near-interface oxygen vacancy in a-Y2O3/a-SiO2, 5.6 Å from interface 1 in a-SiO2, coordinated by 2 Si, E_F at the a-Y2O3 VBM, chemical potential referenced to O2 molecules by DFT-r2SCAN (remark: one site in one model; includes a wider rearrangement of the stack; not checked against measurements) -> formation energy (q = +1) 5.27 eV
CH2C(CH2)NCHC adsorbed on the Si-terminated NiSi2(111) surface precovered with 15.6 Si atoms/nm², supercell area of 1.15 nm² by r2SCAN+rVV10//rev-vdW-DF2 (remark: the same calculation in rev-vdW-DF2 missed its lab check on clean surfaces; the surface itself rearranges) -> formation energy referenced to gas-phase CH4, NH3 and H2 7.44 eV, coverage-induced change in adsorption energy from the clean surface (positive if weaker) 0.67 eV
Mo-on-Al substitution near the interface between an amorphous Al2O3 overlayer and a MoS2 monolayer, 2.0 Å into the amorphous Al2O3 from interface 1, at a site bonded to 4 O, Fermi level at the VBM of monolayer MoS2, against bcc Mo and fcc Al by HISS (remark: one site in one model; includes a wider rearrangement of the stack; the defect moves or rebonds away from this site; a hybrid's energy for a metal is a doubtful reference; not checked against measurements) -> formation energy (q = +2) 0.28 eV
Mg substituting for Hf near the a-HfO2/a-SiO2 interface, a-SiO2 side of interface 2, 0.2 Å in, bonded to 7 O, E_F = E_VBM of amorphous HfO2, against elemental hcp Mg and hcp Hf by HISS (remark: one site in one model; a hybrid's energy for a metal is a doubtful reference; not checked against measurements) -> formation energy (q = -1) 8.86 eV